When VRuGe (P-3m1) is calculated with DFT (r2SCAN), the ρλ figure of merit along the worst transport axis is 14.1 ×10⁻¹⁶ Ω m² and the spin polarization of the current is -14 %.

We ran DFT (r2SCAN) on Sc₄N (C2/c, monoclinic) and found that its ρλ figure of merit along the worst transport axis is 49.8 ×10⁻¹⁶ Ω m².

When Mg₄InGa₂ (P1, triclinic) is calculated with DFT (r2SCAN), the ρλ figure of merit along the worst transport axis is 26.4 ×10⁻¹⁶ Ω m².

When Tl₅Te₃ (I4/mcm, tetragonal) is calculated with r2SCAN+rVV10, the ρλ figure of merit along the worst transport axis is 58.7 ×10⁻¹⁶ Ω m².